fresnoite-type Ba$_2$VSi$_2$O$_8$ was studied in r2SCAN+U, where its largest spin magnetic moment in an atom-centered sphere equals 0.72 μB, its mean spin splitting ⟨ΔE$_s$⟩ of the filled bands (topmost 1 eV) equals 0.000 eV and its average spin splitting within 1 eV above the conduction band minimum equals 0.001 eV.